Simulation summary

At the r2SCAN+rVV10//rev-vdW-DF2 level, CH2C(C)C(C)CH2O(ads) → CH2C(C)C(C)CHO(ads) + H(ads) on the Ru(0001) surface (remark: not checked against measurements) shows a ΔE of reaction with adsorbates at infinite separation of -0.37 eV.